Calculated properties

At the r2SCAN0 level, Ca₂₃Zr₄VO₃₂ in Cmmm shows a computed Eg of 4.65 eV.